Calculations on molybdenum aluminum selenide (Mo4AlSe8) (space group F-43m, cubic) with PET-OMat-S (machine-learned potential) yield a wavenumber of the lowest-lying optical phonon at the Brillouin zone centre (negative if imaginary) of 87.38 cm⁻¹.

Calculations on ilmenite-type MnSnO3 (space group R-3, rhombohedral) (-0.75% biaxial strain in the (0001) plane) with rigid-ion Morse (force field) yield an E_strain of 1.326 meV/atom and an average of the two in-plane principal stresses (tension taken as positive) of -2.402 GPa.

With DFT-PBE, we obtain for an atomically thin sheet of tungsten sulfide (WS2) a calculated energy gap of 1.83 eV.

With DFT-r2SCAN, we obtain for indium gallium phosphide (InGaP2) (space group Pmn2_1, orthorhombic) (-0.75% biaxial strain in the (001) plane) a calculated energy gap of 1.48 eV. As measured, unstrained Ga0.5In0.5P (alloy, F-43m) has a band gap of 1.9 eV (298 K, direct, random alloy (disordered Ga/In)).

With rev-vdW-DF2, we obtain for h-BN (space group P63/mmc) (-3% biaxial strain in the (0001) plane) an E_strain of 58.97 meV/atom and an average of the two in-plane principal stresses (tension taken as positive) of -37.51 GPa.

Calculations on Ga3PAs2 (space group Cm, monoclinic) (-2% uniaxial strain along [010]) with DFT-PBE yield a wavenumber of the lowest-lying optical phonon at the Brillouin zone centre (negative if imaginary) of 64.41 cm⁻¹.

Calculations on PtPdGeSi (space group Pm, monoclinic) (+2% biaxial strain in the (010) plane) with DFT-PBEsol yield a cell volume per atom of 15.5 Å3/atom.

With DFT-PBEsol, we obtain for Ga4NAs3 (space group P3m1, trigonal) a theoretical density of 5.440 g/cm3, an average nearest-neighbour interatomic distance of 2.260 Å, an a of 3.813 Å, a unit cell dimension c of 12.55 Å and an average of the 4 shortest interatomic distances from the N site of 2.174 Å.

Calculations on sodium cobalt manganese oxide (NaCoMn2O6) (space group C2/m, monoclinic) with PBE+U yield a maximum local spin moment of 3.160 μB.

Calculations on AlVO4 (space group Cmmm) with MACE-MPA-0+D3(BJ) (machine-learned potential) yield a wavenumber of the lowest-lying optical phonon at the Brillouin zone centre (negative if imaginary) of -218.1 cm⁻¹.

With PET-MAD-S 1.6 (machine-learned potential), we obtain for AuNiPdSn intermetallic (space group P3m1, trigonal) a cell volume per atom of 18.2 Å3/atom.

Calculations on zinc copper oxide (ZnCuO2) (space group P4/mmm, tetragonal) with DFT-PBE yield a cell volume per atom of 10.4 Å3/atom.